Calculated properties

dissociation of adsorbed Ti(CH$_{3}$)Cl into adsorbed TiCl and CH$_{3}$ on the Al-terminated Al$_{3}$Ti(110) surface by harmonic transition-state theory on r²SCAN+rVV10//rev-vdW-DF2 (remark: the same calculation in rev-vdW-DF2 missed its lab check on barriers) → log10 of the forward rate constant in s⁻¹ (200 °C) 5.0, log10 of the forward rate constant in s⁻¹ (300 °C) 6.6, log10 of the forward rate constant in s⁻¹ (400 °C) 7.6, log10 of the backward rate constant in s⁻¹ (300 °C, per site at unit coverages) 8.9
Sc_Al + O_N complex at the (21$\bar{3}$0)-plane 180° domain wall in wurtzite AlN, IDB* inversion domain boundary, kinks every 2½ unit cells, wall step by motion of these kinks, defect charge +1, positions (0.333, 0.667, 0) and (0.333, 0.667, -0.5) in units of the nonpolar parent's lattice vectors, 1 defect per 82 Å² of wall by HSE06 on r²SCAN+rVV10 geometries (remark: not checked against measurements) → barrier for the same area of wall without the defect 1.011 eV